Calculated properties

SiC in P63mc, interstitial Cu at the double Shockley stacking fault (6,2) on (0001), 4H polytype, Zhdanov numbers counted towards the Si face, charge +1 by r²SCAN (VASP) (remark: not checked against measurements; uncertain by about 0.01 eV from the potential step across the fault) => ΔE_seg (most stable site in or adjacent to the polar fault vs. the side where the guest is lower in energy, < 0 if bound) 0.009 eV
gallium nitride in P63mc, #186, Ge_Ga at the (11-20) prismatic stacking fault, with a shift of 1/2[1-101], charge +1 by HSE06 on r²SCAN geometries (remark: not checked against measurements) => segregation energy at the site closest to the fault plane (negative = bound) 0.036 eV, minimum segregation energy among sites near the fault, negative if attractive -0.122 eV